Simulation summary

LDA run on monoclinic Al2GaN4Sc (space group #6), +1.6% (001) biaxial strain finished: hole eff. mass (directional harmonic avg.) = 3.082 m₀, elastic strain energy = 5.331 meV per atom, average in-plane stress (tensile positive) = 4.970 GPa